DFT results

Task: estimate the r2SCAN+D3(BJ) result for Hg2MnTcF12 (C2/m) (remark: doubtful).
Answer: net spin moment 0.0 μB/atom

Task: estimate the HISS result for the (100) surface plane of Mn2Co3Al (Cmmm) (film 7.9 angstroms in thickness).
Answer: net spin moment 2.0 μB/atom